Calculated properties

| Compound | Symmetry | Case | Theory | Remark | Result |
|---|---|---|---|---|---|
| Mg2Sc3Hf | P4/mmm | neutral Sc interstitial, 24-atom cell, from the pure elements | rev-vdW-DF2 | doubtful: it includes the strain energy of another functional's geometry | defect formation energy 2.82 eV |
| Sc<sub>5</sub>Bi | Cmmm, #65 | (100) surface plane, slab thickness = 4.5 Å | DFT (r2SCAN) | - | surface energy 1.07 J/m2 |
| Ba2IrO3 | Immm | - | DFT (PBEsol) | - | lowest optical phonon at the zone centre (negative if imaginary) 83.10 cm⁻¹ |
| CaCoNi<sub>2</sub>Ga<sub>4</sub> | R-3m, #166 | (11-20) surface plane, slab thickness = 8.0 Å | DFT (PBEsol) | - | work function 4.26 eV |
| FeCo2NiSe6 | R3 | Cd substituting for Co (site 1 of 2), 1 in 6 | DFT (LDA) | doubtful: it includes the strain energy of another functional's geometry | substitution energy 1.16 eV |
| Rb<sub>2</sub>TiBr<sub>4</sub>I<sub>2</sub> | C2/m, #12 | (110) surface plane, slab thickness = 12.4 Å | DFT (PBEsol) | - | ionization energy 5.80 eV |
| CaBiBS<sub>4</sub> | C2/m, #12 | - | HSE06+D3 | - | calculated smallest direct gap 2.730 eV |
| CaCu<sub>2</sub>Al | P6<sub>3</sub>/mmc, #194 | (10-10) surface plane, slab thickness = 7.3 Å | hybrid DFT (HSE06) | - | work function 3.05 eV |